Simulation summary

RhCl(PF3) on Rh(111) with 4.0 preadsorbed CO per nm², supercell area of 1.01 nm² / rev-vdW-DF2 (remark: this method missed its lab check on clean surfaces) / ΔE_form, energy zero set by solid Rh and HCl, HF, PH3 and H2 gases -3.01 eV / weakening of adsorption relative to the clean surface (positive if weaker) 0.19 eV
near-interfacial V_O in an amorphous HfO2/InGaZnO4 bilayer, both layers amorphous, at a depth of 6.4 Å in amorphous InGaZnO4 from interface 1, with 1 Ga, 2 In and 1 Zn nearest neighbors, EF = E_VBM of a-InGaZnO4, relative to molecular O2 / DFT-HSE06 (remark: one site in one model; the defect moves or rebonds away from this site; not converged with the cell's size; a lower structure may be missing; not checked against measurements) / ΔEf, charge state +2 -2.37 eV
cyclo[CCCH2CH2CCCHCH] adsorbed on Ru(0001) / r2SCAN+rVV10//rev-vdW-DF2 (remark: the same calculation in rev-vdW-DF2 missed its lab check) / ΔE_form (ref. CH4(g) and H2(g)) 8.38 eV
cyclic CCH(O)CHCHCHCH adsorbed on the Mo(111) surface / optB88-vdW//rev-vdW-DF2 (remark: the same calculation in rev-vdW-DF2 missed its lab check) / formation energy (gas-phase references: H2O, CH4, H2) 4.61 eV